Computed values

wurtzite AlN, Zn_Al–Mg_Al, charge 0, spin 1, about Cs symmetry, nucleus: N with 2 Al at 1.88 Å, 1 Mg at 2.06 Å and 1 Zn at 2.06 Å, with the most spin by PBEsol on HSE06 geometries → ¹⁴N isotropic hyperfine coupling constant 5.65 MHz, dipolar hyperfine coupling T of ¹⁴N (A∥ = A_iso + 2T) 7.01 MHz, CQ(¹⁴N) 3.08 MHz, net unpaired spin inside the atomic Voronoi polyhedron 0.509 electrons